First-principles data

| formula | symmetry | case | theory | separation r(Ge–Ge) of the neighboring atoms pulled apart most under compression to 22% strain [Å] |
|---|---|---|---|---|
| Ge | Fd-3m | in compression along [100], other stresses relaxed | r2SCAN meta-GGA | 2.455 |